Simulation summary

Crystal	Space group	Method	Mean distance from Sc to its 4 nearest neighbours [Å]
scandium aluminate	Cm	PBEsol	2.004